Relaxed structures from a DFT study of Zn at the Σ11 (332)[1-10] symmetric tilt grain boundary in fcc Cu

They can include metastable forms and reference structures, such as a clean host or a free molecule. Learned potentials proposed many of the starting structures, and made any amorphous part.

A periodic cell (Cu247Zn), relaxed in r2SCAN with the first 40 atoms held:
248
Lattice="10.1135 0 0 5.0567 11.8591 0 0 0 24.1077" pbc="T T T"
Cu 1.264 0.145 0.593
Cu 3.793 0.145 0.593
Cu 6.321 0.145 0.593
Cu 8.849 0.145 0.593
Cu 2.528 2.314 0.646
Cu 5.057 2.314 0.646
Cu 7.585 2.314 0.646
Cu 10.113 2.314 0.646
Cu 3.793 4.415 1.07
Cu 6.321 4.415 1.07
Cu 8.849 4.415 1.07
Cu 11.377 4.415 1.07
Cu 5.057 6.715 1.414
Cu 7.585 6.715 1.414
Cu 10.113 6.715 1.414
Cu 12.641 6.715 1.414
Cu 6.321 8.959 1.498
Cu 8.849 8.959 1.498
Cu 11.377 8.959 1.498
Cu 13.906 8.959 1.498
Cu 3.793 3.03 22.609
Cu 6.321 3.03 22.609
Cu 8.849 3.03 22.609
Cu 11.377 3.03 22.609
Cu 2.528 0.786 22.694
Cu 5.057 0.786 22.694
Cu 7.585 0.786 22.694
Cu 10.113 0.786 22.694
Cu 6.321 10.344 23.037
Cu 8.849 10.344 23.037
Cu 11.377 10.344 23.037
Cu 13.906 10.344 23.037
Cu 3.793 6.074 23.515
Cu 6.321 6.074 23.515
Cu 8.849 6.074 23.515
Cu 11.377 6.074 23.515
Cu 5.057 8.244 23.462
Cu 7.585 8.244 23.462
Cu 10.113 8.244 23.462
Cu 12.641 8.244 23.462
Cu 5.057 10.946 2.362
Cu 7.585 10.946 2.362
Cu 10.113 10.946 2.362
Cu 12.642 10.946 2.362
Cu 1.264 1.305 2.697
Cu 3.793 1.304 2.697
Cu 6.321 1.305 2.698
Cu 8.849 1.304 2.698
Cu 2.528 3.447 2.983
Cu 5.057 3.448 2.985
Cu 7.585 3.448 2.985
Cu 10.113 3.447 2.983
Cu 3.793 5.649 3.295
Cu 6.321 5.649 3.296
Cu 8.849 5.649 3.295
Cu 11.378 5.648 3.293
Cu 5.058 7.882 3.577
Cu 7.586 7.882 3.577
Cu 10.114 7.882 3.576
Cu 12.643 7.882 3.576
Cu 6.32 9.935 4.183
Cu 8.848 9.934 4.183
Cu 11.377 9.934 4.182
Cu 13.905 9.934 4.183
Cu 2.527 0.226 4.614
Cu 5.056 0.225 4.615
Cu 7.584 0.225 4.615
Cu 10.112 0.226 4.614
Cu 1.263 2.405 4.918
Cu 3.792 2.406 4.919
Cu 6.32 2.406 4.92
Cu 8.848 2.406 4.919
Cu 2.528 4.587 5.206
Cu 5.057 4.589 5.21
Cu 7.585 4.588 5.21
Cu 10.113 4.587 5.206
Cu 3.794 6.783 5.515
Cu 6.322 6.783 5.518
Cu 8.85 6.782 5.515
Cu 11.378 6.781 5.511
Cu 5.057 8.896 6.022
Cu 7.585 8.896 6.022
Cu 10.113 8.895 6.021
Cu 12.642 8.895 6.022
Cu 6.32 11.004 6.537
Cu 8.846 11.004 6.534
Cu 11.377 11.003 6.534
Cu 13.907 11.004 6.534
Cu 2.529 1.337 6.843
Cu 5.057 1.336 6.843
Cu 7.586 1.337 6.844
Cu 10.114 1.337 6.843
Cu 3.795 3.519 7.133
Cu 6.323 3.519 7.134
Cu 8.851 3.519 7.133
Cu 11.38 3.518 7.132
Cu 2.531 5.696 7.43
Cu 5.059 5.7 7.436
Cu 7.586 5.7 7.436
Cu 10.115 5.696 7.43
Cu 11.379 7.848 7.85
Cu 3.796 7.854 7.858
Cu 6.322 7.856 7.86
Cu 8.848 7.854 7.857
Cu 5.058 9.905 8.481
Cu 7.583 9.905 8.481
Cu 10.108 9.909 8.47
Cu 12.646 9.909 8.47
Cu 1.264 0.28 8.76
Cu 3.79 0.28 8.759
Cu 6.321 0.277 8.759
Cu 8.852 0.28 8.759
Cu 2.531 2.48 9.069
Cu 5.059 2.478 9.069
Cu 7.587 2.478 9.069
Cu 10.116 2.48 9.069
Cu 3.796 4.621 9.355
Cu 6.322 4.622 9.356
Cu 8.848 4.621 9.355
Cu 11.378 4.621 9.354
Cu 5.059 6.843 9.681
Cu 7.582 6.843 9.681
Cu 10.106 6.83 9.67
Cu 12.649 6.83 9.67
Cu 3.803 8.825 10.569
Cu 6.319 8.825 10.57
Cu 8.836 8.826 10.568
Zn 11.376 8.8 10.603
Cu 5.059 11.076 10.645
Cu 7.584 11.076 10.645
Cu 10.108 11.083 10.644
Cu 12.648 11.083 10.644
Cu 1.269 1.522 10.987
Cu 3.796 1.523 10.988
Cu 6.325 1.521 10.988
Cu 8.855 1.523 10.988
Cu 2.53 3.625 11.405
Cu 5.059 3.622 11.406
Cu 7.586 3.622 11.406
Cu 10.115 3.625 11.405
Cu 3.795 5.794 11.458
Cu 6.321 5.794 11.459
Cu 8.847 5.794 11.458
Cu 11.378 5.797 11.457
Cu 5.058 9.554 12.709
Cu 7.582 9.554 12.709
Cu 10.105 9.557 12.727
Cu 12.649 9.557 12.728
Cu 6.32 11.724 12.65
Cu 8.846 11.724 12.651
Cu 11.377 11.724 12.651
Cu 13.908 11.724 12.651
Cu 3.792 7.448 13.128
Cu 8.846 7.449 13.128
Cu 11.376 7.443 13.145
Cu 6.319 7.451 13.123
Cu 1.265 2.905 13.545
Cu 3.794 2.905 13.546
Cu 6.322 2.905 13.549
Cu 8.85 2.905 13.546
Cu 2.527 5.15 13.464
Cu 5.056 5.149 13.465
Cu 7.584 5.149 13.465
Cu 10.113 5.15 13.465
Cu 2.528 0.924 14.421
Cu 5.056 0.922 14.421
Cu 7.586 0.921 14.421
Cu 10.114 0.924 14.421
Cu 6.32 10.562 14.756
Cu 8.845 10.564 14.76
Cu 11.376 10.563 14.761
Cu 13.908 10.563 14.76
Cu 5.056 8.416 15.042
Cu 7.583 8.416 15.042
Cu 10.111 8.416 15.049
Cu 12.642 8.416 15.049
Cu 6.319 6.214 15.349
Cu 3.791 6.212 15.351
Cu 8.848 6.213 15.351
Cu 11.376 6.209 15.356
Cu 2.529 3.979 15.628
Cu 5.057 3.981 15.629
Cu 7.586 3.981 15.629
Cu 10.114 3.979 15.629
Cu 1.265 1.93 16.244
Cu 3.793 1.93 16.243
Cu 6.322 1.93 16.242
Cu 8.85 1.93 16.243
Cu 5.058 11.639 16.674
Cu 7.585 11.639 16.674
Cu 10.114 11.638 16.674
Cu 12.643 11.638 16.674
Cu 6.322 9.456 16.976
Cu 8.85 9.456 16.977
Cu 11.379 9.456 16.98
Cu 13.908 9.456 16.978
Cu 5.056 7.272 17.266
Cu 7.584 7.272 17.265
Cu 10.113 7.271 17.268
Cu 12.641 7.271 17.268
Cu 3.793 5.077 17.573
Cu 6.322 5.078 17.572
Cu 8.85 5.078 17.572
Cu 11.379 5.076 17.574
Cu 2.529 2.968 18.083
Cu 5.057 2.969 18.082
Cu 7.585 2.969 18.082
Cu 10.113 2.968 18.083
Cu 1.263 0.859 18.593
Cu 3.792 0.858 18.592
Cu 6.32 0.858 18.592
Cu 8.848 0.858 18.592
Cu 5.057 10.523 18.899
Cu 7.585 10.523 18.899
Cu 10.113 10.523 18.9
Cu 12.642 10.523 18.9
Cu 3.791 8.339 19.19
Cu 6.319 8.339 19.189
Cu 8.847 8.339 19.19
Cu 11.376 8.339 19.191
Cu 5.056 6.158 19.493
Cu 7.584 6.158 19.493
Cu 10.112 6.158 19.494
Cu 12.641 6.158 19.494
Cu 3.792 4.007 19.923
Cu 6.32 4.007 19.923
Cu 8.849 4.007 19.923
Cu 11.377 4.007 19.924
Cu 2.528 1.955 20.532
Cu 5.056 1.955 20.532
Cu 7.585 1.955 20.532
Cu 10.113 1.955 20.532
Cu 6.322 11.581 20.812
Cu 8.85 11.581 20.812
Cu 11.378 11.581 20.812
Cu 13.907 11.581 20.812
Cu 5.057 9.38 21.123
Cu 7.585 9.38 21.123
Cu 10.113 9.38 21.123
Cu 12.642 9.38 21.123
Cu 3.793 7.236 21.411
Cu 6.321 7.236 21.411
Cu 8.849 7.236 21.411
Cu 11.378 7.236 21.412
Cu 2.528 5.016 21.745
Cu 5.057 5.017 21.745
Cu 7.585 5.017 21.745
Cu 10.113 5.017 21.745

A periodic cell (Cu247Zn), relaxed in r2SCAN with the first 40 atoms held:
248
Lattice="10.1135 0 0 5.0567 11.8591 0 0 0 24.1077" pbc="T T T"
Cu 1.264 0.145 0.593
Cu 3.793 0.145 0.593
Cu 6.321 0.145 0.593
Cu 8.849 0.145 0.593
Cu 2.528 2.314 0.646
Cu 5.057 2.314 0.646
Cu 7.585 2.314 0.646
Cu 10.113 2.314 0.646
Cu 3.793 4.415 1.07
Cu 6.321 4.415 1.07
Cu 8.849 4.415 1.07
Cu 11.377 4.415 1.07
Cu 5.057 6.715 1.414
Cu 7.585 6.715 1.414
Cu 10.113 6.715 1.414
Cu 12.641 6.715 1.414
Cu 6.321 8.959 1.498
Cu 8.849 8.959 1.498
Cu 11.377 8.959 1.498
Cu 13.906 8.959 1.498
Cu 3.793 3.03 22.609
Cu 6.321 3.03 22.609
Cu 8.849 3.03 22.609
Cu 11.377 3.03 22.609
Cu 2.528 0.786 22.694
Cu 5.057 0.786 22.694
Cu 7.585 0.786 22.694
Cu 10.113 0.786 22.694
Cu 6.321 10.344 23.037
Cu 8.849 10.344 23.037
Cu 11.377 10.344 23.037
Cu 13.906 10.344 23.037
Cu 3.793 6.074 23.515
Cu 6.321 6.074 23.515
Cu 8.849 6.074 23.515
Cu 11.377 6.074 23.515
Cu 5.057 8.244 23.462
Cu 7.585 8.244 23.462
Cu 10.113 8.244 23.462
Cu 12.641 8.244 23.462
Cu 5.057 10.947 2.363
Cu 7.585 10.947 2.363
Cu 10.114 10.946 2.363
Cu 12.642 10.946 2.363
Cu 1.264 1.305 2.698
Cu 3.793 1.305 2.698
Cu 6.321 1.304 2.699
Cu 8.85 1.305 2.698
Cu 2.528 3.448 2.984
Cu 5.056 3.448 2.984
Cu 7.585 3.448 2.984
Cu 10.113 3.448 2.984
Cu 3.792 5.649 3.295
Cu 6.321 5.649 3.294
Cu 8.85 5.649 3.295
Cu 11.378 5.649 3.295
Cu 5.057 7.882 3.576
Cu 7.586 7.882 3.576
Cu 10.114 7.883 3.576
Cu 12.642 7.883 3.576
Cu 6.32 9.934 4.182
Cu 8.849 9.935 4.184
Cu 11.377 9.936 4.185
Cu 13.905 9.935 4.183
Cu 2.527 0.227 4.617
Cu 5.056 0.226 4.617
Cu 7.584 0.226 4.617
Cu 10.113 0.227 4.616
Cu 1.263 2.407 4.92
Cu 3.791 2.406 4.921
Cu 6.32 2.407 4.92
Cu 8.848 2.406 4.92
Cu 2.528 4.589 5.209
Cu 5.057 4.589 5.208
Cu 7.585 4.589 5.208
Cu 10.114 4.589 5.209
Cu 3.792 6.783 5.514
Cu 6.322 6.783 5.513
Cu 8.851 6.783 5.514
Cu 11.378 6.784 5.516
Cu 5.056 8.895 6.021
Cu 7.586 8.895 6.021
Cu 10.114 8.897 6.023
Cu 12.642 8.897 6.023
Cu 6.32 11 6.531
Cu 8.849 11.004 6.537
Cu 11.377 11.005 6.54
Cu 13.906 11.004 6.537
Cu 2.529 1.338 6.846
Cu 5.057 1.339 6.846
Cu 7.586 1.339 6.846
Cu 10.114 1.338 6.845
Cu 3.795 3.522 7.133
Cu 6.323 3.522 7.133
Cu 8.85 3.522 7.133
Cu 11.38 3.521 7.136
Cu 2.53 5.701 7.434
Cu 5.058 5.702 7.433
Cu 7.587 5.702 7.433
Cu 10.115 5.701 7.434
Cu 3.793 7.855 7.858
Cu 6.322 7.853 7.856
Cu 8.851 7.854 7.858
Cu 11.379 7.854 7.859
Cu 5.056 9.9 8.478
Cu 7.585 9.9 8.478
Cu 10.113 9.903 8.481
Cu 12.641 9.903 8.481
Cu 1.264 0.27 8.75
Cu 3.795 0.278 8.76
Cu 6.321 0.281 8.762
Cu 8.848 0.278 8.76
Cu 2.536 2.483 9.07
Cu 5.061 2.485 9.07
Cu 7.585 2.485 9.07
Cu 10.111 2.484 9.07
Cu 3.795 4.631 9.355
Cu 6.322 4.631 9.353
Cu 8.848 4.631 9.355
Cu 11.378 4.632 9.354
Cu 5.058 6.849 9.678
Cu 7.584 6.849 9.678
Cu 10.113 6.847 9.679
Cu 12.642 6.847 9.679
Cu 3.789 8.82 10.569
Cu 6.32 8.822 10.57
Cu 8.85 8.82 10.569
Cu 11.376 8.823 10.567
Cu 5.052 11.06 10.641
Cu 7.59 11.059 10.641
Cu 10.116 11.069 10.642
Cu 12.64 11.07 10.643
Zn 1.269 1.524 11.032
Cu 3.816 1.522 10.993
Cu 6.325 1.523 10.991
Cu 8.835 1.522 10.993
Cu 2.54 3.642 11.413
Cu 5.061 3.63 11.407
Cu 7.585 3.631 11.406
Cu 10.106 3.642 11.413
Cu 3.796 5.808 11.457
Cu 6.322 5.802 11.456
Cu 8.847 5.808 11.456
Cu 11.378 5.807 11.458
Cu 8.849 11.706 12.646
Cu 11.377 11.715 12.645
Cu 13.906 11.707 12.646
Cu 5.051 9.53 12.71
Cu 7.59 9.53 12.709
Cu 10.115 9.545 12.705
Cu 12.64 9.545 12.705
Cu 6.321 11.668 12.657
Cu 3.787 7.445 13.136
Cu 6.319 7.441 13.135
Cu 8.852 7.444 13.136
Cu 11.376 7.451 13.133
Cu 6.323 2.906 13.549
Cu 2.529 5.158 13.466
Cu 5.057 5.151 13.465
Cu 7.585 5.151 13.465
Cu 10.113 5.158 13.466
Cu 1.266 2.925 13.575
Cu 3.795 2.911 13.558
Cu 8.85 2.91 13.557
Cu 2.526 0.915 14.411
Cu 5.055 0.918 14.412
Cu 7.586 0.918 14.412
Cu 10.116 0.915 14.411
Cu 6.32 10.55 14.767
Cu 8.847 10.556 14.755
Cu 11.376 10.558 14.752
Cu 13.906 10.556 14.755
Cu 5.056 8.41 15.048
Cu 7.584 8.41 15.048
Cu 10.112 8.414 15.047
Cu 12.641 8.415 15.047
Cu 3.792 6.211 15.356
Cu 6.32 6.209 15.356
Cu 8.847 6.211 15.356
Cu 11.376 6.215 15.356
Cu 2.531 3.986 15.635
Cu 5.059 3.981 15.632
Cu 7.585 3.981 15.631
Cu 10.113 3.986 15.634
Cu 1.264 1.93 16.234
Cu 3.792 1.928 16.235
Cu 6.321 1.927 16.235
Cu 8.851 1.929 16.235
Cu 5.057 11.638 16.671
Cu 7.586 11.637 16.671
Cu 10.113 11.637 16.668
Cu 12.642 11.637 16.667
Cu 6.322 9.453 16.982
Cu 8.85 9.456 16.978
Cu 11.379 9.456 16.976
Cu 13.908 9.456 16.977
Cu 5.057 7.27 17.27
Cu 7.585 7.271 17.271
Cu 10.113 7.272 17.27
Cu 12.642 7.272 17.27
Cu 3.794 5.077 17.577
Cu 6.322 5.077 17.577
Cu 8.85 5.078 17.577
Cu 11.379 5.079 17.577
Cu 2.528 2.966 18.079
Cu 5.057 2.966 18.079
Cu 7.585 2.966 18.078
Cu 10.114 2.966 18.079
Cu 1.263 0.858 18.588
Cu 3.792 0.857 18.588
Cu 6.32 0.857 18.587
Cu 8.848 0.857 18.588
Cu 5.057 10.523 18.899
Cu 7.585 10.523 18.899
Cu 10.113 10.524 18.897
Cu 12.642 10.524 18.897
Cu 3.791 8.34 19.191
Cu 6.319 8.339 19.193
Cu 8.848 8.34 19.191
Cu 11.376 8.34 19.19
Cu 5.056 6.158 19.497
Cu 7.584 6.158 19.497
Cu 10.113 6.159 19.496
Cu 12.641 6.159 19.496
Cu 3.792 4.005 19.922
Cu 6.321 4.005 19.922
Cu 8.849 4.005 19.922
Cu 11.377 4.006 19.922
Cu 2.528 1.954 20.531
Cu 5.056 1.954 20.53
Cu 7.584 1.954 20.53
Cu 10.113 1.954 20.53
Cu 6.322 11.582 20.811
Cu 8.85 11.582 20.811
Cu 11.378 11.581 20.811
Cu 13.906 11.582 20.811
Cu 5.057 9.381 21.124
Cu 7.585 9.38 21.124
Cu 10.113 9.381 21.123
Cu 12.642 9.381 21.123
Cu 3.793 7.237 21.412
Cu 6.321 7.236 21.413
Cu 8.85 7.237 21.412
Cu 11.378 7.237 21.412
Cu 2.529 5.016 21.745
Cu 5.057 5.016 21.745
Cu 7.585 5.016 21.745
Cu 10.113 5.016 21.745

A periodic cell (Cu247Zn), relaxed in r2SCAN with the first 40 atoms held:
248
Lattice="10.1135 0 0 5.0567 11.8591 0 0 0 24.1077" pbc="T T T"
Cu 1.264 0.145 0.593
Cu 3.793 0.145 0.593
Cu 6.321 0.145 0.593
Cu 8.849 0.145 0.593
Cu 2.528 2.314 0.646
Cu 5.057 2.314 0.646
Cu 7.585 2.314 0.646
Cu 10.113 2.314 0.646
Cu 3.793 4.415 1.07
Cu 6.321 4.415 1.07
Cu 8.849 4.415 1.07
Cu 11.377 4.415 1.07
Cu 5.057 6.715 1.414
Cu 7.585 6.715 1.414
Cu 10.113 6.715 1.414
Cu 12.641 6.715 1.414
Cu 6.321 8.959 1.498
Cu 8.849 8.959 1.498
Cu 11.377 8.959 1.498
Cu 13.906 8.959 1.498
Cu 3.793 3.03 22.609
Cu 6.321 3.03 22.609
Cu 8.849 3.03 22.609
Cu 11.377 3.03 22.609
Cu 2.528 0.786 22.694
Cu 5.057 0.786 22.694
Cu 7.585 0.786 22.694
Cu 10.113 0.786 22.694
Cu 6.321 10.344 23.037
Cu 8.849 10.344 23.037
Cu 11.377 10.344 23.037
Cu 13.906 10.344 23.037
Cu 3.793 6.074 23.515
Cu 6.321 6.074 23.515
Cu 8.849 6.074 23.515
Cu 11.377 6.074 23.515
Cu 5.057 8.244 23.462
Cu 7.585 8.244 23.462
Cu 10.113 8.244 23.462
Cu 12.641 8.244 23.462
Cu 5.057 10.946 2.363
Cu 7.585 10.946 2.363
Cu 10.113 10.946 2.364
Cu 12.642 10.946 2.363
Cu 1.264 1.305 2.697
Cu 3.793 1.305 2.698
Cu 6.321 1.305 2.698
Cu 8.849 1.305 2.697
Cu 2.528 3.448 2.984
Cu 5.056 3.448 2.985
Cu 7.584 3.448 2.984
Cu 10.113 3.448 2.983
Cu 3.792 5.649 3.295
Cu 6.321 5.649 3.295
Cu 8.849 5.649 3.295
Cu 11.377 5.649 3.295
Cu 5.057 7.882 3.575
Cu 7.585 7.882 3.576
Cu 10.113 7.883 3.576
Cu 12.641 7.882 3.576
Cu 6.32 9.934 4.183
Cu 8.848 9.935 4.185
Cu 11.376 9.935 4.185
Cu 13.904 9.934 4.183
Cu 2.527 0.226 4.615
Cu 5.055 0.227 4.617
Cu 7.583 0.226 4.615
Cu 10.112 0.225 4.613
Cu 1.263 2.407 4.919
Cu 3.791 2.407 4.92
Cu 6.319 2.407 4.92
Cu 8.848 2.407 4.919
Cu 2.528 4.589 5.208
Cu 5.056 4.59 5.208
Cu 7.584 4.589 5.208
Cu 10.113 4.589 5.207
Cu 3.793 6.784 5.514
Cu 6.321 6.784 5.514
Cu 8.85 6.783 5.515
Cu 11.378 6.783 5.515
Cu 5.056 8.894 6.022
Cu 7.585 8.894 6.023
Cu 10.113 8.895 6.024
Cu 12.641 8.894 6.023
Cu 6.32 11.002 6.534
Cu 8.849 11.004 6.537
Cu 11.377 11.004 6.537
Cu 13.905 11.002 6.534
Cu 2.529 1.338 6.844
Cu 5.057 1.338 6.846
Cu 7.585 1.338 6.844
Cu 10.113 1.335 6.839
Cu 3.794 3.522 7.133
Cu 6.322 3.523 7.133
Cu 8.851 3.522 7.131
Cu 11.379 3.522 7.132
Cu 2.532 5.704 7.431
Cu 5.058 5.703 7.435
Cu 7.584 5.704 7.431
Cu 10.115 5.702 7.433
Cu 3.793 7.855 7.86
Cu 6.321 7.855 7.86
Cu 8.85 7.854 7.861
Cu 11.378 7.854 7.861
Cu 5.056 9.902 8.478
Cu 7.585 9.902 8.478
Cu 10.112 9.903 8.48
Cu 12.64 9.902 8.479
Cu 1.264 0.273 8.754
Cu 3.792 0.278 8.76
Cu 6.32 0.278 8.76
Cu 8.848 0.273 8.753
Cu 2.533 2.482 9.067
Cu 5.059 2.482 9.069
Cu 7.585 2.482 9.067
Cu 10.115 2.476 9.06
Cu 8.845 4.632 9.348
Cu 11.383 4.632 9.349
Cu 3.795 4.628 9.355
Cu 6.32 4.628 9.355
Cu 5.056 6.848 9.683
Cu 7.581 6.847 9.681
Cu 10.113 6.846 9.683
Cu 12.644 6.847 9.681
Cu 3.79 8.826 10.565
Cu 6.318 8.826 10.566
Cu 8.847 8.825 10.565
Cu 11.375 8.824 10.566
Cu 5.055 11.07 10.641
Cu 7.586 11.067 10.642
Cu 10.112 11.07 10.643
Cu 12.639 11.067 10.642
Cu 1.28 1.496 10.972
Cu 3.801 1.514 10.985
Cu 6.321 1.514 10.985
Cu 8.841 1.496 10.972
Cu 2.54 3.616 11.412
Cu 5.058 3.619 11.409
Cu 7.575 3.617 11.411
Zn 10.114 3.601 11.434
Cu 3.794 5.793 11.458
Cu 6.318 5.793 11.458
Cu 8.842 5.805 11.459
Cu 11.384 5.804 11.46
Cu 6.318 11.71 12.647
Cu 8.846 11.715 12.646
Cu 11.376 11.715 12.646
Cu 13.904 11.71 12.648
Cu 5.054 9.545 12.705
Cu 7.583 9.546 12.705
Cu 10.111 9.549 12.705
Cu 12.64 9.546 12.706
Cu 3.788 7.447 13.127
Cu 6.318 7.447 13.126
Cu 8.847 7.451 13.132
Cu 11.373 7.451 13.133
Cu 5.055 5.149 13.466
Cu 2.529 5.153 13.469
Cu 7.582 5.152 13.469
Cu 10.111 5.166 13.478
Cu 1.273 2.914 13.595
Cu 3.795 2.904 13.557
Cu 6.319 2.904 13.557
Cu 8.84 2.912 13.592
Cu 2.528 0.912 14.417
Cu 5.055 0.914 14.417
Cu 7.582 0.913 14.417
Cu 10.112 0.914 14.417
Cu 6.318 10.556 14.755
Cu 8.847 10.555 14.753
Cu 11.376 10.556 14.753
Cu 13.904 10.556 14.755
Cu 5.054 8.413 15.042
Cu 7.581 8.413 15.044
Cu 10.111 8.414 15.047
Cu 12.641 8.413 15.045
Cu 3.792 6.214 15.354
Cu 6.317 6.214 15.354
Cu 8.844 6.216 15.359
Cu 11.378 6.216 15.359
Cu 2.531 3.987 15.64
Cu 5.056 3.983 15.633
Cu 7.582 3.987 15.639
Cu 10.113 3.988 15.643
Cu 1.264 1.93 16.238
Cu 3.791 1.929 16.238
Cu 6.32 1.929 16.238
Cu 8.848 1.93 16.239
Cu 5.056 11.637 16.67
Cu 7.585 11.636 16.67
Cu 10.113 11.636 16.669
Cu 12.641 11.636 16.669
Cu 6.32 9.456 16.977
Cu 8.848 9.456 16.976
Cu 11.378 9.456 16.977
Cu 13.907 9.456 16.977
Cu 5.056 7.273 17.269
Cu 7.583 7.273 17.27
Cu 10.112 7.272 17.27
Cu 12.642 7.273 17.27
Cu 3.793 5.08 17.578
Cu 6.32 5.08 17.577
Cu 8.849 5.08 17.58
Cu 11.378 5.08 17.581
Cu 2.528 2.968 18.082
Cu 5.056 2.968 18.08
Cu 7.584 2.968 18.081
Cu 10.112 2.968 18.082
Cu 1.262 0.858 18.588
Cu 3.79 0.858 18.588
Cu 6.319 0.858 18.588
Cu 8.847 0.858 18.588
Cu 5.056 10.524 18.898
Cu 7.585 10.524 18.898
Cu 10.113 10.523 18.897
Cu 12.641 10.524 18.897
Cu 3.791 8.341 19.191
Cu 6.319 8.341 19.191
Cu 8.847 8.34 19.191
Cu 11.375 8.34 19.191
Cu 5.055 6.16 19.497
Cu 7.583 6.16 19.497
Cu 10.112 6.16 19.498
Cu 12.641 6.16 19.497
Cu 3.792 4.007 19.923
Cu 6.32 4.007 19.923
Cu 8.848 4.007 19.924
Cu 11.377 4.007 19.924
Cu 2.527 1.954 20.531
Cu 5.056 1.954 20.53
Cu 7.584 1.954 20.53
Cu 10.112 1.954 20.531
Cu 6.321 11.582 20.811
Cu 8.85 11.582 20.811
Cu 11.378 11.582 20.811
Cu 13.906 11.582 20.811
Cu 5.057 9.381 21.123
Cu 7.585 9.381 21.123
Cu 10.113 9.381 21.123
Cu 12.641 9.381 21.123
Cu 3.793 7.237 21.413
Cu 6.321 7.238 21.413
Cu 8.849 7.238 21.413
Cu 11.378 7.238 21.413
Cu 2.529 5.016 21.746
Cu 5.057 5.017 21.745
Cu 7.585 5.017 21.745
Cu 10.113 5.016 21.746
